DFT results

Sr2ZnP2 (Cmc21) by DFT (PBE) → volume per atom 25.6 Å^3/atom